Computed values

Q: What does DD-RSH-CAM give for the point defect Na<sub>Mg</sub> in cubic ordered Mg<sub>0.25</sub>Zn<sub>0.75</sub>Se [P-43m] (alloy with ordered site occupancies) (remark: not converged with the cell's size; a lower state may be missing; a charge may not be stable; this method missed its lab check on levels)?
A: The ZPL energy for electron capture by the 0 charge state is 2.81 eV, the Franck-Condon shift d<sub>FC</sub> for capture of an electron by a center of charge 0 is 0.48 eV, the mean phonon energy E<sub>ph</sub> for capture of an electron by the 0 charge state is 22 meV, the lower bound on the Huang–Rhys factor S for electron capture in charge state 0 is 22.4, the classical barrier for nonradiative electron capture in the 0 charge state is 2.79 eV and the photoluminescence peak energy for radiative recombination of a conduction-band electron with the defect in charge state 0 is 2.33 eV.